Computed values

Crystal, Space group, Theory, Formation energy [eV per atom]
rhombohedral Ga3 Y4, R3̄, r2SCAN meta-GGA, -0.55
orthorhombic C₅H₁₃NO, P2₁2₁2₁, r2SCAN+rVV10, -0.28
MgP2, Pna21, r2SCAN meta-GGA, -0.48
double perovskite La₂ZnTiO₆, -, r2SCAN meta-GGA, -3.27
trigonal Co1 K1 O6 Te1, P312, r2SCAN+U, -1.13
tetragonal Co2 Sc1 Zn4, I4/mmm, r2SCAN meta-GGA, -0.20
triclinic Ir1 Mo2 Rh9, P1̄, r2SCAN meta-GGA, -0.12
orthorhombic Hg1 O8 Os1 Y2, Cmmm, r2SCAN meta-GGA, -2.07